Calculated properties

hybrid DFT (HSE06) gives tetragonal La₂Ag₂O₂TeSe (P4mm) a calculated band gap of 2.05 eV.